{"formula": "cubic AlNi", "sg": "Pm-3m", "case": "shear plane (110), shear direction [001], constant isotropic confining pressure 8 GPa, all other stresses relaxed, stress and strain zeroed after pressurization", "xc": "RPBE", "remark": "not checked against measurements; in r2SCAN an instability sets in before the peak", "ideal shear strength τ_max (first peak of true stress vs. strain) [GPa]": 17.7, "γ_eng at τ_peak [%]": 24.5}
{"formula": "the gas-phase dissociative electron attachment e⁻ + PI → P⁻ + I", "xc": "B2GP-PLYP-D3(BJ)//ωB97X-D3(BJ)", "remark": "not checked against measurements", "thermochemical reaction threshold ΔE(0 K) [eV]": 1.46}
{"formula": "amorphous InGaZnO_x (In/Ga/Zn molar ratio 3/1/1)", "case": "11 O atoms (those within 4 Å of the defect) at an O vacancy (charge 0; the missing O was bonded to 4 In; nearest metals In at 1.9 Å, In at 2.0 Å, In at 2.6 Å, In at 2.6 Å and In at 3.6 Å)", "xc": "DFT (r2SCAN)", "remark": "not checked against measurements; a learned potential made the glass", "initial-state contribution to the mean oxygen 1s binding-energy shift from the same atoms in the absence of the defect [eV]": 0.10}
{"formula": "reaction Rh(MeCp)* → Rh(cyclo[C(CH2)CHCHCHCH])* + H* on Rh(211)", "xc": "harmonic transition-state theory on r2SCAN+rVV10//rev-vdW-DF2", "remark": "the same calculation in rev-vdW-DF2 missed its lab check on barriers; the slab's lower magnetic state isn't used", "base-10 logarithm of the forward reaction rate constant in s⁻¹ at 200 °C": 8.1, "base-10 logarithm of the forward reaction rate constant in s⁻¹ at 300 °C": 9.0, "base-10 logarithm of the forward reaction rate constant in s⁻¹ at 400 °C": 9.6, "log10 kb (s⁻¹ per site, unit coverages) at 300 °C": 4.4}
{"formula": "the gas-phase ligand exchange CuCl + SiH3N(CH3)2 → Cu(N(CH3)2) + SiH3Cl", "xc": "PW6B95-D3(BJ)//ωB97X-D3(BJ)", "remark": "not checked against measurements", "H(products) − H(reactants) at 298 K [kJ mol⁻¹]": 106.0}
{"formula": "Ta(NH2)(HF)F* dissociation into Ta(NH2)F* + HF* on the nitrogen-terminated (10-11) surface of ε-TaN", "xc": "rev-vdW-DF2", "remark": "freeing the products takes more than this barrier; a reactant or product has no intact minimum", "Ta-F bond length in the transition state (breaking bond) [Å]": 2.96, "magnitude of the TS imaginary frequency with the slab atoms held fixed [cm⁻¹]": 45, "Bader charge on the adsorbate in the transition state (net) [e]": 0.48, "ZPE correction to the forward barrier [eV]": 0.03}
{"formula": "N adatom on a freestanding h-BN monolayer", "xc": "hybrid DFT (HSE06)", "remark": "such sites, shapes and spins missed their lab check", "net magnetic moment from spin at q = +1 [Bohr magnetons]": 2, "net magnetic moment from spin at q = 0 [Bohr magnetons]": 1, "net magnetic moment from spin at q = -1 [Bohr magnetons]": 0.0}
{"formula": "the reaction Mo(PhMe)2(g) + 7 N2H4(g) → Mo(s) + 14 HCN(g) + 15 H2(g)", "xc": "rev-vdW-DF2", "remark": "this method missed its lab check, putting depositions too far uphill", "ZPE-uncorrected reaction energy (electronic energies only) [eV]": 16.55, "ΔrG at 200 °C, pi = 1 bar for every gas [eV]": -1.95, "ΔrG at 300 °C, pi = 1 bar for every gas [eV]": -4.94, "ΔrG at 400 °C, pi = 1 bar for every gas [eV]": -7.96}
{"formula": "isolated Ir adatom at an Sb-alloyed B-type step edge on Ir(111) (Sb in alternate edge sites)", "xc": "r2SCAN+rVV10", "remark": "the adatom is metastable, as it's lower once it enters or rearranges the surface; the added element's arrangement is assumed", "adatom energy at the step bottom relative to the terrace [eV]": -0.955}
{"formula": "H_i defect in amorphous In-Sn-Zn oxide, cation ratio In:Sn:Zn = 3:1:2", "case": "model 4 (145 atoms/cell)", "xc": "HISS + transition-state theory with r2SCAN prefactors", "remark": "a learned potential made the glass; the activation energy is too high, to judge by measurements", "activation energy of the defect diffusion coefficient, charge +1, 100–400 °C [eV]": 1.07, "log10 of the Arrhenius prefactor of the diffusivity in cm²/s for charge +1 between 100 and 400 °C": -2.1}
{"formula": "atomic N adsorbed on N/Ti-terminated TiN(100)", "case": "periodic surface cell of 1.07 square nanometres", "xc": "rev-vdW-DF2", "remark": "the surface itself rearranges", "work function for an areal density of 3.7 adsorbates per nm² [eV]": 4.55, "mean Bader charge per adsorbate at 3.7 per nm² [e]": -0.88, "work function for an areal density of 5.6 adsorbates per nm² [eV]": 5.01, "mean Bader charge per adsorbate at 5.6 per nm² [e]": -0.81, "work function for an areal density of 7.5 adsorbates per nm² [eV]": 5.43, "mean Bader charge per adsorbate at 7.5 per nm² [e]": -0.78}
{"formula": "gas-phase dissociation Ir(MeCp)(C2H4) → Ir(MeCp) + C2H4", "xc": "r2SCAN-D4//ωB97X-D3(BJ)", "remark": "not checked against measurements", "0 K bond dissociation energy [eV]": 3.07}
{"formula": "V_O + N near the interface of a-SiO2 on a-InGaZnO4 (model 2)", "case": "2.3 Å into the a-InGaZnO4 from interface 1", "xc": "TASK", "remark": "one site in one model; the glass itself may hold the carrier; includes a wider rearrangement of the stack; an unsure charge correction; the same calculation in HSE06 missed its lab check", "thermodynamic charge-state transition energy (+3/+2) measured from the valence band top of amorphous InGaZnO4 [eV]": 0.42}
{"formula": "alpha-cristobalite SiO2 (101) surface carrying 4.9 × 10¹⁴ single silanols/cm²", "case": "band of the symmetric Si-C stretch of CH3 bonded to Si (mixed with the Si-N stretch of N bonded to two C and Si; one mode per cell) at the reacting site after the step O-H* + SiMe2(NMe2)2 → O-SiMe2(NMe2)* + HNMe2, slab model with a cell area of 1.6 nm²", "xc": "r2SCAN+rVV10", "remark": "such values missed their lab check in r2SCAN+rVV10; the product may have lower forms; less sure, as it couples to atoms that were held", "harmonic vibrational wavenumber ν̃ [cm⁻¹]": 588, "harmonic frequency ω of the deuterated analog (D for H) [cm⁻¹]": 530}
{"formula": "oxidative attack of H2O2 on the Si–Sn bond of the SiH2(OH)–SnH3 cluster model of SiGeSn in water", "case": "1 M etchant, +3 explicit H2O, multi-step oxidation", "xc": "ωB97M-V/C-PCM//B3LYP-D4", "remark": "this method missed its lab check", "G(reactant complex) − G(separated reactants) at 25 °C [kJ mol⁻¹]": 28.1, "Gibbs free energy of the first transition state (Si–O formation, Si–Sn cleavage and H transfer) relative to the separated reactants at 25 °C [kJ mol⁻¹]": 60.8, "relative free energy of the post-cleavage intermediate carrying a new group on its center (25 °C, sum of isolated reactants set to zero) [kJ mol⁻¹]": 53.1, "Gibbs energy of the second transition state relative to the separated reactants (Sn-O forms, O-O breaks and H transfer, 25 °C) [kJ/mol]": 83.4, "Gibbs free energy of the product complex relative to the separated reactants at 25 °C [kJ mol⁻¹]": -434.3}
{"formula": "monoclinic HfO2", "sg": "P21/c", "case": "Si on Hf's site, charge -2, no free-carrier scattering, 1e20 defects/cm³, 300 K, relaxation-time approximation", "xc": "r2SCAN + T-matrix and Boltzmann transport", "remark": "this method missed its lab check on dopants that give free carriers; the defect's scattering is probably a little low; the host's anharmonic force constants fit less well than usual", "phonon frequency f_50 at 50% of the accumulated κph [THz]": 2.1, "cutoff phonon mean free path for 50% accumulation of κ_lat [nm]": 36}
{"formula": "the reaction AlBrCl3* → AlBrCl2* + Cl* on Al-terminated Al3Ta(110)", "xc": "harmonic transition-state theory on RPBE//rev-vdW-DF2", "base-10 logarithm of the forward reaction rate constant in s⁻¹ at 200 °C": 12.2, "base-10 logarithm of the forward reaction rate constant in s⁻¹ at 300 °C": 12.3, "base-10 logarithm of the forward reaction rate constant in s⁻¹ at 400 °C": 12.3, "log10 kb (s⁻¹ per site, unit coverages) at 300 °C": 8.8}
{"formula": "gaseous SbO2Cl", "case": "name: chlorodioxoantimony", "xc": "ωB97M-V//ωB97X-D3(BJ)", "O-centred 2p character of the orbital holding the additional electron in the structurally relaxed anion [%]": 64, "Sb-centred 5s character of the orbital holding the additional electron in the structurally relaxed anion [%]": 14, "Sb-centred 5p character of the orbital holding the additional electron in the structurally relaxed anion [%]": 11, "Cl-centred 3p character of the orbital holding the additional electron in the structurally relaxed anion [%]": 7, "share of the attached electron's orbital in the relaxed anion not accounted for by the isolated atoms' occupied shells [%]": 4, "root-mean-square radius of the excess electron's orbital at the optimized anion geometry [Å]": 1.8}
{"formula": "monoclinic (P21/c) Hf0.5Zr0.5O2 with Ga on 6.25% of the cation sites and compensating vacancies on 1.56% of the O sites", "case": "clamped to the polar phase's (001) plane at -2% biaxial strain, in its own lowest orientation, one quasi-random Hf15Zr15Ga2O63 cell", "xc": "HSE06 on r2SCAN+rVV10 geometries", "remark": "not checked against measurements", "calculated band gap (counting any defect levels) [eV]": 5.35}
{"formula": "SrTiO3 perovskite", "case": "(111)-oriented film, in-plane lattice constants fixed to those of SrVO3, space group P-1", "xc": "r2SCAN+rVV10", "remark": "not checked against measurements", "normalised weight w_O at the valence band edge": 0.97, "proportion of the conduction band edge derived from titanium states": 0.93}
{"formula": "gas-phase reaction Co(MeCp)(C2H4)2 + H2 → CoH(C2H4)2 + MeCpH", "xc": "CCSD(T)//PBE0-D3(BJ)", "remark": "not checked against measurements; a ground state's spin is unsure; a large T1 diagnostic", "molar enthalpy of reaction, Δ_rH_m, at 298 K [kJ mol⁻¹]": 232.9}
{"formula": "bare ruthenium(0001)", "case": "reaction HfCp(NMe2)3 → C11H22HfN3* + H* (by C-H scission; HfCp(NMe2)3 = (cyclopentadienyl)tris(dimethylamido)hafnium) at a full inhibitor layer of ethanethiol (bound by EtSH → C2H5S* + ½ H2; 6.3 per nm²), less one molecule per cell,, 1.57 nm² periodic slab, gas held at 10 Pa", "xc": "transition-state theory on rev-vdW-DF2//r2SCAN+rVV10", "remark": "not checked against measurements; an unconfirmed saddle; other bonds change too; the inhibitors move aside, over an unknown barrier; with estimated vibrations", "base-10 logarithm of the reverse rate coefficient in s⁻¹ at 250 °C": 6.9}
{"formula": "elementary step SiHCl3* → SiCl3* + H* on the Ru/Si-terminated (110) surface of RuSi in the CsCl structure type", "xc": "RPBE//rev-vdW-DF2", "remark": "the path may rise further; it probably has a faster way to split; only an estimate, as no saddle converged; the top lies below the separated reactants or products", "apparent activation energy relative to the gas-phase reactant [eV]": 0.37}
{"formula": "cubic AlIr", "sg": "Pm-3m", "case": "bound Cl–vacancy pair, with the vacancy on the Ir site,, Cl with 8 Al and 1 Ir neighbors, incl. vacancy formation, μ_Cl from HCl with H2 released, μ_Ir from pure Ir", "xc": "DFT (r2SCAN)", "remark": "not checked against measurements; the real crystal is probably full of vacancies, unlike this ideal one", "solution energy E_sol excluding zero-point energy [eV]": 5.54, "dissolution energy including zero-point vibrational energy [eV]": 5.53}